Crystal, Functional, Valence offset (film less substrate) [eV], Conduction offset (film less substrate) [eV]
rhombohedral CuAlO2 (01-12)/PbZrO3 (001), r2SCAN+rVV10 with HSE06 band edges, 1.47, 1.44
Sr3P2O8 (0001)/Li3Sb (111), r2SCAN+rVV10 with HSE06 band edges, -5.06, 1.45
Zr2N2S (0001)/AgAlS2 (110), r2SCAN+rVV10 with HSE06 band edges, 0.24, -1.52
tetragonal BaTiO3 (100)/BaHBr (001), r2SCAN+rVV10 with HSE06 band edges, -1.19, -1.98